{"formula": "hydroxylated α-Al2O3(0001), with 15.3 bridging OH per nm²", "case": "C atom (in C2H6Al; bonded to 3 H and Al; one of 2 alike) of the adsorbed product of the step O-H* + AlMe3 → O-AlMe2* + CH4, coverage 0.73 per nm²", "xc": "r²SCAN ΔSCF on r²SCAN+rVV10 geometries", "remark": "not checked against measurements; the product may have lower forms", "C 1s CLS (reference: C bonded to 3 H and Al in TMAl gas) [eV]": -1.98, "initial-state contribution to the C 1s core-level shift relative to C bonded to 3 H and Al in gas-phase AlMe3 [eV]": -1.10}
{"formula": "Ti(C6H6)2→SiH4→H2 thermal ALD of TiSi2 on Si/Ti-terminated C54 TiSi2(131) (a < b < c)", "case": "doses: 10 Pa for 2 s then 100 Pa for 10 s then 100 Pa for 10 s, with 5 s purges", "xc": "a mean-field microkinetic model on rev-vdW-DF2 (worse than guessing on published processes)", "remark": "this model missed its lab check; the model has no sink for the precursor's carbon, so any that stays limits growth; no sign that the precursor is stable; saturation is unsure, as dense layers rebuild the surface; rests on which adsorbates are assumed to crowd each other; the precursor may go on decomposing, so the real window may end far lower; the film may be impure", "T_max of the ALD window (temperature scan from 50 to 400 °C) [°C]": 400}
{"formula": "B3-type GaN with cation-site occupancies of 8.33% Be and 8.33% Sn", "case": "stress-free, Ga40Be4Sn4N48 SQS supercell, one configuration", "xc": "r²SCAN+rVV10", "Bader charge of Ga (average) [e]": 1.65, "Bader charge of Sn (average) [e]": 2.01, "Bader charge of Be (average) [e]": 1.73, "Bader charge of N (average) [e]": -1.68}
{"formula": "unmodified (-111) face of monoclinic-phase ZrO2", "case": "etch step *OH + *OH → *O + H2O(g) (H2O forming from OH and a neighbouring OH; once the site has reacted with 2 HCl), surface unit cell of 1.33 nm²", "xc": "RPBE//r²SCAN+rVV10", "remark": "not checked against measurements; the initial surface may have a lower form", "ΔE‡ [eV]": 1.51, "reverse activation energy from the adsorbed products [eV]": 0.77}
{"formula": "a CuInP2S6-type monolayer of CuInP2Se6", "case": "at +2% biaxial strain, relaxed from a polar start, dipole pointing up", "xc": "DFT-r2SCAN", "remark": "not checked against measurements", "in-plane lattice parameter a [Å]": 6.576, "distance between the top and bottom atomic planes [Å]": 3.49, "OOP 2D polarization (positive when pointing up) [pC/m]": 3.4, "electrostatic potential jump across the slab, top minus bottom vacuum [V]": 0.384, "mean in-plane 2D stress, positive for tension [N/m]": 1.45}
{"formula": "HfZrO4", "sg": "Pc", "case": "W on Hf's site, polar orthorhombic phase, Hf and Zr in alternate (001) planes, charge -1, spin 3/2, about C1 symmetry, nucleus: Zr with 7 O at 2.05 to 2.29 Å, 3.42 Å from the atom with the most spin", "xc": "PBEsol on HSE06 geometries", "remark": "not checked against measurements", "CQ(⁹¹Zr) [MHz]": 17.4}
{"formula": "the reaction CCHCHCHC* → CHCHCHC* + C* on Mo/Si-terminated tetragonal MoSi2(110)", "xc": "r²SCAN+rVV10//rev-vdW-DF2", "remark": "not checked against measurements", "reaction energy at infinite separation of the adsorbed species [eV]": -0.10}
{"formula": "Si2N2O", "sg": "No. 36", "case": "Co incorporated on the Si sublattice, M_tot = 5 μ_B at q = 0, M_tot = 4 μ_B at q = -1", "xc": "HISS", "remark": "such values missed their lab check", "0 K emission peak width (FWHM) for capture of a CBM electron by the 0 charge state [eV]": 0.65}
{"formula": "one C atom on free-standing graphene with a single C vacancy", "xc": "rev-vdW-DF2 on r²SCAN+rVV10 geometries", "remark": "barely checked against measurements", "energy of the most stable site referenced to the pristine-sheet adatom [eV]": -14.14}
{"formula": "GaSb (F-43m) with 6.25% of the Ga atoms replaced by Zn (1.1×10²¹ cm⁻³)", "case": "ordered doping with neutral centers, lattice parameters constrained to undoped r2SCAN+rVV10 values, excluding spin-orbit coupling", "xc": "LAK on r²SCAN geometries", "remark": "the same calculation in HSE06 missed its lab check", "theoretical change in Eg on adding as many holes to the undoped host in jellium [eV]": -0.010, "optical band gap widening (undoped host, same hole concentration, jellium background) [eV]": 0.694, "conductivity effective mass of the undoped host with an equal hole concentration in jellium [m_e]": 0.356, "unscreened plasma frequency ħω_p (undoped host, same hole density, compensating jellium) [eV]": 2.06}
{"formula": "NbB2", "sg": "No. 191", "case": "vacancy-mediated migration of K, substitutional on the Nb site, paired with V_Nb", "xc": "PBEsol on r²SCAN geometries", "remark": "not checked against measurements; activation energies built on it missed their lab check", "migration barrier within the (001) plane [eV]": 6.41, "upper limit on the migration energy for diffusion in all three dimensions [eV]": 8.72, "maximum saddle-point energy of the dopant-moving jumps, with the lowest dopant–vacancy pair as zero [eV]": 3.31}
{"formula": "amorphous 3:1:1 indium-gallium-zinc oxide", "case": "Ga atom (bonded to 4 O; 3.70 Å from the defect) at interstitial H (charge -1; as H on metal; nearest metals Zn at 1.6 Å, In at 2.3 Å, In at 2.6 Å, Zn at 3.7 Å and Ga at 3.7 Å)", "xc": "DFT-r2SCAN", "remark": "not checked against measurements; a learned potential made the glass; usually not the lowest form at this charge; includes a lasting rearrangement of the glass; without the cell's charged background, about 0.2 eV higher per unit of positive charge; with the core hole its sign may differ", "initial-state Ga 1s core-level shift (CLS) from the mean Ga binding energy in the defect-free film [eV]": -0.28, "defect-induced initial-state shift in the Ga 1s binding energy of the same atom [eV]": 0.00}
{"formula": "[Ru(H2PO4)2(H2O)4]⁺(aq) + H2PO4⁻(aq) ⇌ [Ru(H2PO4)3(H2O)3](aq) + H2O", "case": "ligand, in any protonation state: phosphate", "xc": "LC-ωPBE-D3(BJ)/SMD//B3LYP-D4 with no outer waters", "remark": "the same calculation in ωB97M-V/SMD missed its lab check; the method's mean absolute error on like measurements is 10.4 log units", "log10 K_assoc at T = 25 °C": 8.0}
{"formula": "(benzene)(1,3-cyclohexadiene)ruthenium adsorbed on W(110), with half a layer of O in threefold hollows (2×1)", "case": "molecularly adsorbed at 0.88 per nm²", "xc": "r²SCAN+rVV10", "remark": "partly dissociated, with a bond stretched by over 18%; at best metastable, as a reacted form is lower in r2SCAN+rVV10", "surface deformation energy [eV]": 0.42, "ΔE_def of the adsorbate [eV]": 3.88, "interaction energy of adsorbate and substrate frozen in their adsorbed geometries [eV]": -5.26, "nonlocal vdW term of the adsorption energy [eV]": -1.13}
{"formula": "wurtzite GaN", "sg": "P63mc", "case": "Mn on Ga's site next to Sn on Ga's site, charge 0, spin 5/2, about C1 symmetry, nucleus: Ga with 4 N at 1.90 to 1.98 Å, 3.23 Å from the atom with the most spin, the lower in isotropic coupling's size of 2 such", "xc": "DD-PBE0 on HSE06 geometries", "remark": "the isotropic part lacks core polarization", "⁶⁹Ga isotropic hyperfine coupling [MHz]": 9.61, "dipolar hyperfine coupling T(⁶⁹Ga) (A∥ = A_iso + 2T) [MHz]": 0.67}
{"formula": "Pt atom inserted into amorphous HfO2", "case": "net charge 0, mean of per-cell minimum-energy sites", "xc": "DD-PBE0 on r²SCAN geometries", "remark": "not checked against measurements; a learned potential made the glass; the glass settled further in some cells", "solution energy relative to a free Pt atom [eV]": -2.78}
{"formula": "reaction AlH3(N(CH3)3)* → AlH3* + N(CH3)3* on Al/Rh-terminated RhAl(110) precovered with 5.9 Cl per nm²", "case": "1.01 nm² surface supercell", "xc": "harmonic transition-state theory on r²SCAN+rVV10//rev-vdW-DF2", "remark": "the same calculation in rev-vdW-DF2 missed its lab check on clean surfaces' barriers; the barrier may be too high, as the path starts above the reactants' lowest state; only an estimate, as no saddle converged; may be too fast, as any rise to the separated fragments isn't counted", "log10 of the probability of reaction per impinging gas molecule at 300 °C, provided the layer does not block it": 0.0}
{"formula": "AlN", "case": "Mg incorporated on the Al sublattice neighboring Mg incorporated on the Al sublattice, charge 0, spin 1, about Cs symmetry, nucleus: Al with 4 N at 1.86 to 1.90 Å, 1.87 Å from the atom with the most spin, mean of 2 alike", "xc": "r²SCAN on HSE06 geometries", "e²qQ/h of ²⁷Al [MHz]": 4.28, "Voronoi atomic spin population ρ [electrons]": -0.005}
{"formula": "1L-MoS2 after adsorption of 1.4 H/nm²", "case": "removal of one surface atom as H2S(g), surface unit cell of 1.40 nm²", "xc": "rev-vdW-DF2//r²SCAN+rVV10", "remark": "not checked against measurements; an upper bound", "minimum removal energy over the sites sampled, any ligands coming from the surface [eV]": 0.24}
{"formula": "Ir", "sg": "Fm-3m", "case": "randomly placed F atoms on Ir sites, 12.0 per 100 lattice sites", "xc": "DFT-PBEsol", "remark": "the lattice partly rebuilt itself on relaxing", "crystallographic density Dx [g/cc]": 20.3, "ΔV/V0 vs. the defect-free crystal with equal site count (uncertainty ≥ 0.5 percentage points) [%]": -0.6}
{"formula": "the reaction Rh(EtCp)(cod)* → Rh(cyclo[CH2CH2CHCHCH2CHCHCH])(EtCp)* + H* on Rh(111) precovered with 7.6 O per nm²", "case": "1.57 nm² cell, cod: 1,5-cyclooctadiene", "xc": "harmonic transition-state theory on RPBE//rev-vdW-DF2", "remark": "the layer has a lower arrangement that the search missed; the layer rearranges into a higher form than its reference, and a lower one may exist; the search may have missed a lower arrangement of the layer; any barrier to entering the layer is left out; may be too fast, as any rise to the separated fragments isn't counted", "log10 of the probability of reaction per impinging gas molecule at 300 °C, provided the layer does not block it": -19.8}
{"formula": "monoclinic HfO2", "sg": "P21/c", "case": "N on O's site next to Ti on Hf's site, charge +3, on the O site with 3 Hf at 2.04 to 2.14 Å, atom: Ti with 6 O at 1.91 to 2.51 Å and 1 N at 1.99 Å, part of the defect", "xc": "HSE06 ΔSCF on r²SCAN geometries", "remark": "such values missed their lab check, which had only other elements", "Ti 2p core-level shift with respect to Ti_Hf in the 0 charge state [eV]": 0.04}
{"formula": "Ti", "sg": "No. 194", "case": "Ar interstitial, in a 1 bar argon atmosphere, barring compound formation", "xc": "RPBE on rescaled r²SCAN geometries", "remark": "not checked against measurements", "log₁₀ solubility of Ar (Ar/host atomic ratio) at 100 °C": -96.8, "log₁₀ solubility of Ar (Ar/host atomic ratio) at 400 °C": -56.8, "log₁₀ solubility of Ar (Ar/host atomic ratio) at 800 °C": -38.2}
{"formula": "reaction Al(EtCp)Cl* → Al(EtCp)* + Cl* on Al-terminated Ni2Al3(10-11)", "xc": "r²SCAN+rVV10//rev-vdW-DF2", "remark": "this method puts whole depositions too far uphill", "reaction energy at infinite separation of the adsorbed species [eV]": -0.26}
{"formula": "ZnInGaO4", "sg": "R3m", "case": "P on O's site, ordered model, (3 Ga + 1 Zn)-coordinated O site, charge -1, no free-carrier scattering, 1e20 defects/cm³", "xc": "PBEsol (partly with r²SCAN force constants) + T-matrix and Boltzmann transport", "remark": "the same calculation in r2SCAN missed its lab check on dopants that give free carriers; the defect's scattering is probably a little low; the real, disordered material conducts heat much less well", "mean phonon scattering rate at 0.5 THz due solely to defect-induced IFC changes [ns⁻¹]": 0.14, "mean phonon scattering rate at 1 THz due solely to defect-induced IFC changes [ns⁻¹]": 3.3}
{"formula": "reaction Al(iPr-amd)(C2H5)* → Al(C2H5)* + iPr-amd* on Al/Cu-terminated θ-CuAl2(101)", "case": "iPr-amd: N,N'-diisopropylacetamidinate", "xc": "harmonic transition-state theory on r²SCAN+rVV10//rev-vdW-DF2", "remark": "the same calculation in rev-vdW-DF2 missed its lab check on barriers; a much lower path may exist; DFT didn't follow the whole path", "log₁₀ of the forward rate constant kf (s⁻¹) at 200 °C": -3.0, "log₁₀ of the forward rate constant kf (s⁻¹) at 300 °C": -0.3, "log₁₀ of the forward rate constant kf (s⁻¹) at 400 °C": 1.6, "common logarithm of the rate constant of the back reaction in s⁻¹ per site, at 300 °C and unit coverages": 2.0}
{"formula": "Cu", "sg": "No. 225", "case": "pair of substitutional nickel (replacing copper) and interstitial boron atoms, 108 atoms in the defect-free supercell", "xc": "RPBE on rescaled r²SCAN geometries", "remark": "not checked against measurements; the lone B has another site of nearly the same energy; only an order of magnitude, with no vibrational entropy", "log10 of the equilibrium association constant K = [XY]/([X][Y]) in dilute solution at 100 °C (pair and free-solute concentrations per host atom)": 6.7, "log10 of the equilibrium association constant K = [XY]/([X][Y]) in dilute solution at 400 °C (pair and free-solute concentrations per host atom)": 4.1}
{"formula": "bare Pt(111)", "case": "O atom (bonded to 3 Pt of the surface) of reacted N2O (split into N2 (on Pt) and O (on Pt)), coverage 0.94 per nm²", "xc": "RPBE ΔSCF on r²SCAN+rVV10 geometries", "remark": "other products may be lower", "O 1s binding energy (referenced to the Fermi level, calibrated to one measured line) [eV]": 530.08}
{"formula": "bare hexagonal La2O3(0001)", "case": "surface O atom (bonded to 2 La, and to C of the adsorbate; 1.6 Å above the adsorbate-free surface's top heavy atom) beside reacted hexafluorobutadiene (split into 3 × F (on La) and C4F3 (on La and O)), coverage 0.83 per nm²", "xc": "r²SCAN on r²SCAN+rVV10 geometries", "remark": "other products may be lower", "Q_Bader of O (ground state) [e]": -1.23}
{"formula": "layered hexagonal AlN, held flat, with Si substituted on 6.25% of cation sites and 2.08% of cation sites left vacant for charge compensation", "case": "εxx = εyy = +2% referred to the wurtzite phase's (0001) plane, one SQS realization, Al44Si3N48", "xc": "DFT-r2SCAN", "remark": "not checked against measurements", "energy relative to the wurtzite film [meV per formula unit]": 278.3}
{"formula": "BN", "sg": "No. 216", "case": "N knock-on, struck atom bonded to 4 B, 35.7 eV transferred, single event, 184 atoms per cell, 0 K, initial momentum along [-0.2 -1 -0.57], 29° off the direction to a bonded atom, B lying 1.4 Å downrange at a lateral offset of 0.8 Å", "xc": "r²SCAN molecular dynamics", "potential energy increase ΔU with respect to the ideal lattice after 2.54 fs [eV]": 7.09, "potential energy increase ΔU with respect to the ideal lattice after 3.58 fs [eV]": 12.77, "potential energy increase ΔU with respect to the ideal lattice after 5.3 fs [eV]": 15.03, "potential energy increase ΔU with respect to the ideal lattice after 8.21 fs [eV]": 17.14, "potential energy increase ΔU with respect to the ideal lattice after 11.71 fs [eV]": 22.34, "potential energy increase ΔU with respect to the ideal lattice after 17.1 fs [eV]": 25.18}
{"formula": "bilayer of boron phosphide on MoSSe (S-Mo-Se from the bottom) midway between AbA Bc and AbA Ca stacking", "case": "registry given bottom first, anions in caps, strained to a shared lattice constant a", "xc": "r²SCAN+rVV10", "remark": "not checked against measurements", "E − E(AbA Bc) [meV per unit cell]": 25.65, "vertical separation between the closest atomic planes of neighboring layers [Å]": 3.632, "ΔV (top vacuum − bottom vacuum) [mV]": 864.4}